First-principles data

## InGaZnO4 (amorphous, quench rate = 270 K/ps), O atom (bonded to 3 In; 2.69 Å from the defect) at an O vacancy holding two H (charge 0; as two H on metals; the missing O was bonded to 2 In and 1 Ga; nearest metals Ga at 1.8 Å, In at 2.3 Å, Zn at 2.8 Å, In at 2.9 Å and Zn at 3.5 Å)
r2SCAN meta-GGA results
remark: not checked against measurements; a learned potential made the glass; includes a lasting rearrangement of the glass; with the core hole its sign may differ
O 1s XPS binding energy shift (initial-state approximation) referenced to the mean of all O sites in the defect-free film: 0.00 eV
initial-state O 1s core-level shift (CLS) from the same atom's binding energy in the pristine structure: 0.02 eV